According to r2SCAN, an ordered alloy with Mg on 1 of 8 Al sites in AlN (P63mc) (wurtzite structure, neutral Al7MgN8 cell of symmetry P3m1, in tension along [0001], other stresses relaxed) has an energy relative to the unstrained structure at 14.2% tensile strain of 193.3 meV per atom, an energy relative to the unstrained structure at 14.7% tensile strain of 205.6 meV per atom, an energy relative to the unstrained structure at 15% tensile strain of 212.0 meV per atom and an energy relative to the unstrained structure at 15.3% tensile strain of 219.7 meV per atom.
According to harmonic transition-state theory on optB88-vdW//rev-vdW-DF2, the reaction Al(CH3CH(CH2)CH3)2(dmap)* → Al(CH3CH(CH2)CH3)2* + dmap* on Al/Ni-terminated NiAl(110) (dmap: 1-dimethylamino-2-propoxide) (remark: the same calculation in rev-vdW-DF2 missed its lab check on barriers; only an estimate, as no saddle converged) has a log₁₀ of the forward rate constant kf (s⁻¹) at 200 °C of 4.4, a log₁₀ of the forward rate constant kf (s⁻¹) at 300 °C of 6.0, a log₁₀ of the forward rate constant kf (s⁻¹) at 400 °C of 7.1, a log10 of the reverse rate constant in s⁻¹ at 300 °C, per site at unit coverages of 8.5 and a log10 of the reactive uptake coefficient per gas-surface collision at T = 300 °C of 0.0.